Calculated properties

DFT-r2SCAN predicts that In2S2Se [C2/c] has a mean atomic volume of 23.4 Å^3/atom.
DFT-r2SCAN predicts that La2YBiTe2 [C2] has a mean atomic volume of 33.5 Å^3/atom.
MACE-MPA-0 (machine-learned potential) predicts that Cu9Co2Sb [P-3m1] (remark: not the ground state) has a mean atomic volume of 12.8 Å^3/atom.
HSE06+D3 gives ZrSe2I2 [P-1] a mean atomic volume of 33.2 Å^3/atom.
PET-OMAD-S (machine-learned potential) gives HfScZr6Sb4P4 [Cm] a mean atomic volume of 20.5 Å^3/atom.
PET-OMat-S (machine-learned potential) gives CdZn3S3Te [Imm2] a mean atomic volume of 23.9 Å^3/atom.
DFT-HSE06 gives NaLiInGaS4 [I-4] a mean atomic volume of 23.5 Å^3/atom.
SevenNet-0 (machine-learned potential) gives Na2ThP2 [P-3m1] a mean atomic volume of 24.5 Å^3/atom.
MACE-MPA-0 (machine-learned potential) predicts that LiCd2GaSe3S [Cm] has a mean atomic volume of 26.2 Å^3/atom.
rVV10 gives MnGeS4 [C2/m] a mean atomic volume of 19.0 Å^3/atom.
DFT-PBEsol gives NaAcPb2S4 [I4/mmm] a mean atomic volume of 25.9 Å^3/atom.
MACE-MPA-0 (machine-learned potential) gives BaIrO2 [Cmcm] a mean atomic volume of 17.4 Å^3/atom.